First-principles data

## a-In0.45Zn0.39Ga0.1Ge0.06O1.335
r2SCAN+rVV10 results
remark: a learned potential made the glass
mass density (ρ): 6.175 g cm⁻³
Young's modulus of elasticity: 106 GPa
average cation coordination number: 4.93
mean bond distance: 2.061 Å
formation energy relative to the pure elements: -1.73 eV atom⁻¹